| Crystal | Space group | Functional | Elastic constant (C44) [GPa] | Elastic constant (C55) [GPa] | Elastic constant (C66) [GPa] | Elastic constant (C14) [GPa] | Elastic constant (C15) [GPa] | Elastic constant (C16) [GPa] |
|---|---|---|---|---|---|---|---|---|
| C20H17NO8S2 | P1 | r2SCAN+rVV10 | 5.8 | 4.5 | 2.7 | 0.0 | -0.5 | -0.1 |